Simulation summary

[PBE] TiNbGe4 (titanium niobium germanide) (Amm2): density of electronic states g(E) within roughly 0.4 eV on either side of the Fermi level = 0.510 states/eV per atom
[PBE] Ti2AlN (P63/mmc): density of electronic states g(E) within roughly 0.4 eV on either side of the Fermi level = 0.444 states/eV per atom
[vdW-DF-cx] Si3CSn2 (Imm2): density of electronic states g(E) within roughly 0.4 eV on either side of the Fermi level = 0.180 states/eV per atom
[WC] TiNbH4 (titanium niobium hydride) (R-3m), neutral hydrogen vacancy (4-fold site), 24 atoms per supercell: density of electronic states g(E) within roughly 0.4 eV on either side of the Fermi level = 0.421 states/eV per atom
[r²SCAN] TaWC2 (tantalum tungsten carbide) (P4/mmm): density of electronic states g(E) within roughly 0.4 eV on either side of the Fermi level = 0.384 states/eV per atom, maximum zone-centre phonon frequency ω_max of the modelled cell = 629.3 1/cm
[r²SCAN] AgCuIn4 (I422), Ni substituting for Ag, 1 in 4: density of electronic states g(E) within roughly 0.4 eV on either side of the Fermi level = 0.386 states/eV per atom
[r²SCAN] RuCoAl2 intermetallic (R-3m), palladium dopant on a cobalt site, substituted fraction x = 1/8: density of electronic states g(E) within roughly 0.4 eV on either side of the Fermi level = 0.417 states/eV per atom
[PBE] Cs4Au7Sn2 intermetallic (R-3m), indium dopant on a gold site (6-fold site), substituted fraction x = 1/14: density of electronic states g(E) within roughly 0.4 eV on either side of the Fermi level = 0.320 states/eV per atom
[PBE] TiTaO4 (titanium tantalum oxide) (I4_1md), manganese dopant on a titanium site, x_Mn = 16.7%: density of electronic states g(E) within roughly 0.4 eV on either side of the Fermi level = 0.349 states/eV per atom, spin polarization ratio near the Fermi energy = 60.27 %, total spin moment ms of the cell = 8.97 μ_B, largest local magnetic moment (spin contribution) = 3.934 μ_B
[LDA] NbW3S8 (P-6m2), P substituting for S (site 3 of 4), 1 in 24 (remark: doubtful): density of electronic states g(E) within roughly 0.4 eV on either side of the Fermi level = 0.263 states/eV per atom
[PBEsol] Hf3Zr2N5 (hafnium zirconium nitride) (Immm), neutral antisite zirconium on the hafnium sublattice (site 2 of 2), 30 atoms per supercell: density of electronic states g(E) within roughly 0.4 eV on either side of the Fermi level = 0.304 states/eV per atom
[PBEsol] body-centered cubic molybdenum, substitutional ruthenium, substituted fraction x = 1/32: density of electronic states g(E) within roughly 0.4 eV on either side of the Fermi level = 0.724 states/eV per atom
[PBE] Ta3Mn3Sb2 (Pmm2), neutral Ta-on-Sb antisite (site 1 of 2), 32-atom cell: density of electronic states g(E) within roughly 0.4 eV on either side of the Fermi level = 0.842 states/eV per atom, spin polarization ratio near the Fermi energy = 10.03 %, total spin moment ms of the cell = 20.73 μ_B, largest local magnetic moment (spin contribution) = 2.485 μ_B
[PBEsol] CoNi3 intermetallic (I4/mmm), neutral nickel vacancy (site 2 of 2), 32 atoms per supercell: density of electronic states g(E) within roughly 0.4 eV on either side of the Fermi level = 1.345 states/eV per atom, spin polarization ratio near the Fermi energy = -65.91 %, total spin moment ms of the cell = 28.05 μ_B, largest local magnetic moment (spin contribution) = 1.760 μ_B
[PBEsol] Rh2Co3CuNi2 intermetallic (Fmm2): density of electronic states g(E) within roughly 0.4 eV on either side of the Fermi level = 1.274 states/eV per atom, spin polarization ratio near the Fermi energy = -48.83 %, largest local magnetic moment (spin contribution) = 1.840 μ_B
[PBEsol] ScHf3ZrAlN2 (P3m1): density of electronic states g(E) within roughly 0.4 eV on either side of the Fermi level = 0.651 states/eV per atom, ΔH_mix relative to ScHf4AlN2 (P-6m2) and ScZr4AlN2 (P-6m2) = 2.269 meV/atom